Calculated properties

Q: What does DFT (r2SCAN) give for tetragonal BaO2 (I4/mmm) (+0.75% [001] uniaxial strain)?
A: The lowest optical-branch frequency at the BZ center (negative for an imaginary mode) is 166.2 cm⁻¹, the mean electronic dielectric constant ε∞ is 3.344, the static refractive index n(0) averaged over directions is 1.829 and the birefringence Δn (ne − no) is 0.057.
Experiment gives unstrained BaO2 (I4/mmm) a refractive index of 1.775 (at 589 nm, middle principal value).

Task: estimate the hybrid DFT (HSE06) result for Au2PdZn2 (R-3m) (pressurized to 6 GPa).
Answer: near-Fermi-level density of states (DOS, window half-width ≈ 0.2 eV) 0.186 states/eV per atom

Q: What does DD-PBE0 give for Al2As3Ga (I-4m2)?
A: The theoretical band-gap energy is 1.78 eV.

Q: What does GLLB-SC give for AsB2Sb (R3m) (+3% [1-100] uniaxial strain)?
A: The theoretical band-gap energy is 0.80 eV.

Task: estimate the r2SCAN+D3(BJ)-ATM result for F6GeLiRb (P312) (same cell size and shape as CsLiGeF6).
Answer: static dielectric constant 5.9

Q: What does DFT-PBEsol give for CoNiRu2Y8 (P422)?
A: The mean atomic volume is 23.0 Å3/atom.

Q: What does PBEsol+DMFT give for Co9Al2Ga (Immm)?
A: The largest local d moment surviving at long times in the paramagnet is 1.534 μB, the maximum equal-time d-shell moment is 1.840 μB and the quasiparticle mass enhancement is 4.126.

Task: estimate the hybrid DFT (HSE06) result for CsF6LaPb (P3).
Answer: ΔEf -3.36 eV atom⁻¹

Q: What does DFT (LDA) give for theta-Al2O3?
A: The theoretical band-gap energy is 4.77 eV.
Experiment gives it a band gap of 7.4 eV (θ).

Task: estimate the G0W0+BSE result for Mg2O3Sr (Immm).
Answer: refractive index n at 589 nm with electron-hole interaction 1.910

Task: estimate the DFT (r2SCAN) result for Al2Ca2Ga4MgZn (C222).
Answer: ΔEf -0.42 eV atom⁻¹

Task: estimate the AM05 result for Ni3Pb (I4/mmm).
Answer: mean atomic volume 13.0 Å3/atom

Q: What does hybrid DFT (HSE06) give for AlNbO6PbSr (F-43m)?
A: The ΔEf is -2.69 eV atom⁻¹.

Task: estimate the MACE-MPA-0+D3(BJ) (machine-learned potential) result for S4Se2Sn3 (P3m1).
Answer: mean atomic volume 23.5 Å3/atom

Q: What does hybrid DFT (HSE06) give for CuInLa (P63/mmc)?
A: The elastic stiffness constant C33 is 58.94 GPa, the elastic stiffness constant C44 is 24.94 GPa, the Hill-averaged Poisson ratio is 0.300, the longitudinal sound velocity vl (polycrystalline) is 3.614 km s⁻¹, the polycrystalline transverse sound velocity is 1.931 km s⁻¹ and the Debye temperature derived from elastic moduli is 219.5 K.

Q: What does DFT (r2SCAN) give for Hg3S2Te4Zn3 (P3m1)?
A: The lowest optical-branch frequency at the BZ center (negative for an imaginary mode) is 14.04 cm⁻¹.